triclinic Ta₂ZrO₇ (No. 1) by r²SCAN+rVV10 => magnetization M 0.0 Bohr magnetons per atom
monoclinic UPaLiO₆ (No. 12) by r²SCAN => magnetization M 0.0 Bohr magnetons per atom